{"formula": "RuIr", "sg": "P4/mmm", "case": "biaxial ε_∥ = +1.5%, (001) plane", "xc": "MACE-MPA-0 (machine-learned potential)", "energy relative to the unstrained cell [meV/atom]": 13.11, "mean in-plane stress, positive in tension [GPa]": 9.527}
{"formula": "HfTi2VS8", "sg": "Pmmm", "case": "(100)-plane biaxial strain: +2%, cell clamped out of plane", "xc": "PBE", "net moment [μB per atom]": 0.08}